We ran r2SCAN+D3(BJ) on CI₃F₃Si [C2/m] (at 3 GPa) and found that its harmonic mean of the directional hole effective masses is 1.424 m_e.